Calculated properties

| compound | system | method | remark | log10 of the rate constant of the reaction from the adsorbed state in s⁻¹ (250 °C) |
|---|---|---|---|---|
| methyl-functionalized amorphous SiO2 (model of SiOCH) with 2.8 Si-CH3/nm² and 1.4 OH/nm² | reaction O-H* + Ru(EtCp)2 → O-Ru(EtCp)* + EtCpH (Ru(EtCp)2 = bis(ethylcyclopentadienyl)ruthenium) at a full inhibitor layer of octylphosphonic acid (bound by OctPO3H2 + OH* → PC8H18O3* + H2O; 0.7 per nm²), 1.45 nm² supercell, gas pressure 10 Pa | transition-state theory on rev-vdW-DF2//r2SCAN+rVV10 | not checked against measurements; one patch of a glass that a learned potential made; the slab may have a lower form; with estimated vibrations | -8.9 |
| amorphous HfO2 with 6.7×10¹⁴ OH/cm² | reaction O-H* + HfCp2Cl2 → O-Hf(C5H5)Cl2* + CpH (HfCp2Cl2 = dichlorobis(cyclopentadienyl)hafnium) at a full inhibitor layer of (dimethylamino)trimethylsilane (bound by SiMe3(NMe2) + H* → SiC3H9* + C2H7N; 2.5 per nm²), less one molecule per cell,, 1.19 nm² supercell, gas pressure 10 Pa | transition-state theory on ωB97M-V//r2SCAN+rVV10 | not checked against measurements; from a constrained structure, not a true saddle; one patch of a glass that a learned potential made; with estimated vibrations | -12.3 |
| Ru(0001) (clean surface) | reaction TiCl4 → TiCl3* + Cl* at a full inhibitor layer of acetic acid (bound by AcOH → C2H3O2* + ½ H2; 7.6 per nm²), 1.57 nm² supercell, gas pressure 10 Pa | transition-state theory on rev-vdW-DF2//r2SCAN+rVV10 | not checked against measurements; the adsorbed precursor is ionized, so this holds only at about one per cell; the inhibitors move aside, over an unknown barrier; with estimated vibrations | -11.0 |
| 2×1-reconstructed Si(100) with both atoms of each dimer terminated by one H apiece | reaction HfCp(OMe)3 → Hf(C5H5)(OMe)2* + OMe* (opening one of the surface's Si-Si bonds; HfCp(OMe)3 = (cyclopentadienyl)trimethoxohafnium), 1.18 nm² supercell, gas pressure 10 Pa | transition-state theory on optB88-vdW//r2SCAN+rVV10 | r2SCAN+rVV10 missed its lab check on sticking probabilities; a lower path may exist; with estimated vibrations | -8.9 |